DFT results

## CaAgSe2 (calcium silver selenide) in P4/mmm
r²SCAN-L results
ΔHf: -1.09 eV atom⁻¹

## MgBi2O6 in P42/mnm
TM results
ΔHf: -1.40 eV atom⁻¹

## Hf3Se2Te4 in P-3m1
rVV10 results
ΔHf: -0.92 eV atom⁻¹

## Sn2WS5Se in P3m1
r²SCAN+rVV10 results
ΔHf: -0.49 eV atom⁻¹

## CrZrTaC3 in Imm2
SevenNet-0 (machine-learned potential) results
ΔHf: -0.39 eV atom⁻¹

## Y3GaO in Pm-3m
WC results
ΔHf: -1.52 eV atom⁻¹

## Co-Ni compound Co3Ni4 in I4/mmm
PET-OMat-S (machine-learned potential) results
ΔHf: -0.01 eV atom⁻¹

## Al3InP4S12Se4 in P1
HSE06 hybrid DFT results
remark: doubtful: it includes the strain energy of another functional's geometry
ΔHf: -0.55 eV atom⁻¹

## YIr2GeP in I4mm
RPA@r²SCAN results
ΔHf: -0.86 eV atom⁻¹

## Bi2SbTe4 in Imma
DFT-LDA results
ΔHf: -0.10 eV atom⁻¹

## Pd3AgSn2Sb6 (palladium silver tin antimonide) in R-3
r2SCAN meta-GGA results
ΔHf: -0.19 eV atom⁻¹

## Ga8As3Sb5 in R3m
MACE-MPA-0 (machine-learned potential) results
ΔHf: -0.20 eV atom⁻¹

## Ti-Mo-Al compound Ti2MoAl3 in Cmmm
HSE06 hybrid DFT results
remark: doubtful: it includes the strain energy of another functional's geometry
ΔHf: -0.39 eV atom⁻¹

## RuCo3CuAl3 in P4mm
HSE06 hybrid DFT results
remark: doubtful: it includes the strain energy of another functional's geometry
ΔHf: -0.40 eV atom⁻¹

## Ta2Hf5 in C2/m
SevenNet-0 (machine-learned potential) results
ΔHf: 0.08 eV atom⁻¹

## Cu2MnF6 (copper manganese fluoride) in C2/m
vdW-DF-C09 results
remark: doubtful: it includes the strain energy of another functional's geometry
ΔHf: -1.90 eV atom⁻¹